DFT results

TaC in Fm-3m, no. 225, one Ar atom captured by the Ta monovacancy, Ar next to 6 C and 12 Ta
functional: r2SCAN+rVV10 on rescaled r2SCAN geometries
remark: not checked against measurements; the small cell strains the interstitial, raising its energy
binding energy E_b between the vacancy and the Ar interstitial (zero-point vibrations omitted, positive if binding is favourable): 6.23 eV
E_b(Ar–vacancy) for interstitial Ar (positive = bound, incl. r²SCAN ZPE): 6.22 eV

Al2Au in Fm-3m, no. 225, one Ar atom captured by the Al monovacancy, Ar next to 4 Au and 6 Al
functional: PBEsol on rescaled r2SCAN geometries
remark: not checked against measurements
binding energy E_b between the vacancy and the Ar interstitial (zero-point vibrations omitted, positive if binding is favourable): 2.46 eV
E_b(Ar–vacancy) for interstitial Ar (positive = bound, incl. r²SCAN ZPE): 2.47 eV

RuSi in Pm-3m, Ar trapped at a vacancy of Ru, Ar next to 8 Si and 6 Ru
functional: DFT-r2SCAN
remark: not checked against measurements; the small cell strains the interstitial, raising its energy
binding energy E_b between the vacancy and the Ar interstitial (zero-point vibrations omitted, positive if binding is favourable): 4.63 eV
E_bind(Ar_i–vacancy) incl. ZPE (attraction positive): 4.64 eV

OsAl in Pm-3m, Ar trapped at a vacancy of Al, Ar next to 7 Al and 4 Os, one Os atom moved from its own site to a site of Al
functional: PBEsol on rescaled r2SCAN geometries
remark: not checked against measurements; the small cell strains the interstitial, raising its energy; the lone vacancy reconstructs, with one Os atom moved from its own site to a site of Al
binding energy E_b between the vacancy and the Ar interstitial (zero-point vibrations omitted, positive if binding is favourable): 6.22 eV
E_b(Ar–vacancy) for interstitial Ar (positive = bound, incl. r²SCAN ZPE): 6.24 eV